{"formula": "La3BiO4Cl4", "sg": "I4mm", "xc": "vdW-DF-C09", "electron band mass [m₀]": 0.70}
{"formula": "ZrGeSi2O8", "sg": "I-4", "case": "+0.75% biaxial strain in the (001) plane", "xc": "DFT (PBEsol)", "electron band mass [m₀]": 0.42}
{"formula": "alpha-berlinite (aluminium phosphate)", "case": "at 5 GPa", "xc": "DFT (PBE)", "electron band mass [m₀]": 0.49}
{"formula": "ordered Hf0.5Zr0.5S2", "sg": "P-4m2", "xc": "WC", "electron band mass [m₀]": 0.50}
{"formula": "Pb2TiHfO6", "sg": "P4/mmm", "case": "at 8 GPa", "xc": "DFT (PBE)", "remark": "doubtful", "electron band mass [m₀]": 0.72}
{"formula": "10H-silicon carbide", "sg": "P3m1", "case": "+1% uniaxial strain along [1-100]", "observed": "unstrained SiC (α, wurtzite, P63mc): electron mass 0.6 m_e", "xc": "GLLB-SC", "electron band mass [m₀]": 0.48}
{"formula": "ordered Sn0.5Si0.5O2", "sg": "P2", "case": "+1.6% biaxial strain in the (010) plane", "xc": "DFT (r2SCAN)", "electron band mass [m₀]": 0.49}
{"formula": "Al4SiO8", "sg": "C2/m", "case": "at 1.5 GPa", "xc": "vdW-DF-C09", "electron band mass [m₀]": 0.39}
{"formula": "LiScF4 (lithium scandium tetrafluoride)", "sg": "R-3m", "xc": "rSCAN", "remark": "doubtful", "electron band mass [m₀]": 8.06}
{"formula": "CuSn3O4", "sg": "Fmm2", "xc": "rev-vdW-DF2", "remark": "doubtful", "electron band mass [m₀]": 0.83}
{"formula": "PbZn4Se5", "sg": "R3m", "xc": "DFT (PBE)", "electron band mass [m₀]": 0.92}
{"formula": "ordered MoS0.25Se1.75", "sg": "Cm", "case": "at 3 GPa", "xc": "GFN1-xTB (tight binding)", "remark": "doubtful", "electron band mass [m₀]": 0.91}